Calculated properties

Q: What does DFT-r2SCAN give for copper(III) fluoride (CuF3) [R-3c, No. 167]?
A: The root-mean-square displacement of Cu along one axis at 0 K is 0.036 Å and the root-mean-square displacement of F along one axis at 0 K is 0.060 Å.

Q: What does r2SCAN with spin–orbit coupling give for electrons in the conduction band of α-Bi(SeO3)Cl?
A: The peak τ-scaled power factor σS²/τ at room temperature is 9.2 ×10¹⁰ W/(m K² s), the peak τ-scaled power factor σS²/τ at 600 K is 15 ×10¹⁰ W/(m K² s) and the peak τ-scaled power factor σS²/τ at 900 K is 18 ×10¹⁰ W/(m K² s).

Task: estimate the DFT-r2SCAN result for lithium strontium orthosilicate (Li2SrSiO4) [P3_121, No. 152] (calculated at 300 K).
Answer: frequency at 50% cumulative lattice thermal conductivity for 100 nm grains 79 1/cm and frequency at 90% cumulative lattice thermal conductivity for 100 nm grains 228 1/cm

Task: estimate the DFT-r2SCAN result for LuWO4Cl [P-1, No. 2].
Answer: RMS atomic displacement (O, a axis, 298 K) 0.114 Å, RMS atomic displacement (O, b axis, 298 K) 0.108 Å, √⟨u_c²⟩ of O at 298 K 0.118 Å, RMS atomic displacement (Cl, a axis, 298 K) 0.115 Å, RMS atomic displacement (Cl, b axis, 298 K) 0.123 Å and √⟨u_c²⟩ of Cl at 298 K 0.105 Å

Q: What does DFT-r2SCAN give for YRu2P2 [I4/mmm, No. 139]?
A: The phonon cut-off frequency ν_max is 415 1/cm, the phonon band center is 233 1/cm, the T_D derived from the average phonon frequency is 447 K, the width of the widest forbidden frequency range between phonon bands is 39 1/cm, the ZPE is 43.3 meV atom⁻¹ and the c_v at 298 K is 0.314 J g⁻¹ K⁻¹.

Q: What does r2SCAN+rVV10 give for Cu2HgSnTe3Se [Cm, No. 8]?
A: The Cu–Se nearest-neighbor distance is 2.41 Å, the Cu–Te nearest-neighbor distance is 2.56 Å, the Sn–Se nearest-neighbor distance is 2.61 Å and the Hg–Se nearest-neighbor distance is 2.72 Å.

Q: What does HSE06 with spin–orbit coupling give for holes in Li2In2SiS6 [Cc]?
A: The thermopower at 900 K for a doping level of 1e+18 cm⁻³ is 753 μV/K, the thermopower at 900 K for a doping level of 1e+19 cm⁻³ is 555 μV/K, the thermopower at 900 K for a doping level of 1e+20 cm⁻³ is 358 μV/K and the thermopower at 900 K for a doping level of 1e+21 cm⁻³ is 173 μV/K.

Task: estimate the PBEsol with spin–orbit coupling result for Pt5PbSi [P4/mmm].
Answer: a-axis resistivity at room temperature 38 μΩ·cm and resistivity parallel to c at room temperature 25 μΩ·cm

Q: What does DFT-r2SCAN give for SnB2O3F2 [P31m, No. 157]?
A: The switching energy barrier ΔE (upper limit) is 176 meV atom⁻¹, the upper bound on the polar well depth is 162 meV atom⁻¹, the intrinsic coercive field E_c (upper bound) is 51.7 MV/cm and the energy of the nonpolar reference structure relative to the polar phase is 162 meV atom⁻¹.

Task: estimate the r2SCAN with spin–orbit coupling result for BaSrGaGeN [P21/m] (remark: The undoped crystal's own electrons and holes change the coefficient by 10 μV/K or more up to 10¹⁹ per cm³ at 300 K, up to 10²⁰ at 600 K and up to 10²⁰ at 900 K, and the second set's often at heavier doping and lower temperature too. Those values hang on the gap, and on giving electrons and holes the same relaxation time. r2SCAN usually makes a gap too narrow. HSE06 gives these bands a gap of 0.37 eV).
Answer: intrinsic S at room temperature along the principal axis with the smallest σ -174 μV/K, intrinsic S at T = 600 K along the principal axis with the smallest σ -176 μV/K and intrinsic S at T = 900 K along the principal axis with the smallest σ -182 μV/K

Task: estimate the DFT-r2SCAN result for Cu2Al2TeSe3 [C2, No. 5] (calculated at 300 K).
Answer: lattice thermal conductivity κ_L of an individual 100 nm crystallite along the a axis 2.5 W/mK, b-axis κ_ph within one 100 nm crystallite 2.4 W/mK and κ_L ∥ c (within one 100 nm grain) 2.4 W/mK

Q: What does r2SCAN+rVV10 give for Sr2SbH [P4/nmm]?
A: The vibrational free energy F_vib at T = 50 K is 53 meV atom⁻¹, the vibrational free energy F_vib at T = 100 K is 48 meV atom⁻¹, the vibrational free energy F_vib at T = 200 K is 26 meV atom⁻¹, the vibrational free energy F_vib at T = 298 K is -4 meV atom⁻¹, the vibrational free energy F_vib at T = 600 K is -135 meV atom⁻¹ and the vibrational free energy F_vib at T = 1000 K is -364 meV atom⁻¹.

Task: estimate the r2SCAN with spin–orbit coupling result for holes in AgCuAl2Se4 [I-42m] (remark: The undoped crystal's own electrons and holes change the coefficient by 10 μV/K or more up to 10¹⁸ per cm³ at 900 K, and the second set's often at heavier doping and lower temperature too. Those values hang on the gap, and on giving electrons and holes the same relaxation time. r2SCAN usually makes a gap too narrow. HSE06 gives these bands a gap of 1.68 eV).
Answer: peak τ-scaled power factor σS²/τ at room temperature 11 ×10¹⁰ W/(m K² s), peak τ-scaled power factor σS²/τ at 600 K 32 ×10¹⁰ W/(m K² s) and peak τ-scaled power factor σS²/τ at 900 K 44 ×10¹⁰ W/(m K² s)

Q: What does DFT-r2SCAN give for Ba4Nb14O23 [Cmmm, No. 65] (remark: has imaginary modes; may be too low, without LO-TO splitting)?
A: The phonon cut-off frequency ν_max is 701 1/cm.

Task: estimate the r2SCAN+rVV10 result for CdInPSe [R3m, No. 160] (calculated at 600 K).
Answer: cubic anharmonic force as a percentage of the harmonic force at classical thermal displacements 29, percent 4-phonon contribution to τ⁻¹ of heat-carrying phonons 35 and percentage contribution of tunneling to thermal conductivity 2

Q: What does DFT-r2SCAN give for ilmenite-type CuVO3 [R-3]?
A: The phonon cut-off frequency ν_max is 733 1/cm, the phonon band center is 353 1/cm, the T_D derived from the average phonon frequency is 677 K, the width of the widest forbidden frequency range between phonon bands is 24 1/cm, the ZPE is 65.6 meV atom⁻¹ and the c_v at 298 K is 0.590 J g⁻¹ K⁻¹.